Calculated properties

* HfZrN2 [P4/mmm], biaxially strained by -0.8% in the (001) plane: PBE lowest optical-branch frequency at the BZ center (negative for an imaginary mode) 173.7 1/cm
* InGaS2, isolated sheet, strained +2% along both in-plane axes: r2SCAN lowest optical-branch frequency at the BZ center (negative for an imaginary mode) 57.01 1/cm
* tantalum pentoxide [Cmmm], uniaxial strain ε = +1% along [010]: CHGNet 0.3.0 (machine-learned potential) lowest optical-branch frequency at the BZ center (negative for an imaginary mode) -38.48 1/cm
* half-Heusler lithium zinc phosphide, (001) biaxial strain, ε∥ = +2%, ε⊥ = 0: PBEsol lowest optical-branch frequency at the BZ center (negative for an imaginary mode) 216.8 1/cm, mean clamped-ion dielectric constant 10.24, orientationally averaged refractive index in the long-wavelength limit 3.200
* Ge3Si [C2/m]: PBEsol lowest optical-branch frequency at the BZ center (negative for an imaginary mode) 79.27 1/cm
* cubic barium zirconate [Pm-3m], biaxially strained by -1.2% in the (110) plane: PBE lowest optical-branch frequency at the BZ center (negative for an imaginary mode) 89.14 1/cm
* AgBGe [P63/mmc]: LDA lowest optical-branch frequency at the BZ center (negative for an imaginary mode) -73.47 1/cm
* Zn2SSe [P-4m2]: CHGNet 0.3.0+D3(BJ) (machine-learned potential) lowest optical-branch frequency at the BZ center (negative for an imaginary mode) 87.66 1/cm
* In2PSb [P-4m2]: r2SCAN lowest optical-branch frequency at the BZ center (negative for an imaginary mode) 36.78 1/cm
* LaF3 [P-3m1], at 12 GPa: PET-OMat-S+D3(BJ) (machine-learned potential) lowest optical-branch frequency at the BZ center (negative for an imaginary mode) 53.35 1/cm
* NbCo2Ni [P4/mmm]: PBE lowest optical-branch frequency at the BZ center (negative for an imaginary mode) 115.7 1/cm
* ScTaO4 [Cmmm], -1.2% biaxial strain in the (001) plane: PBE lowest optical-branch frequency at the BZ center (negative for an imaginary mode) -57.34 1/cm, mean clamped-ion dielectric constant 5.298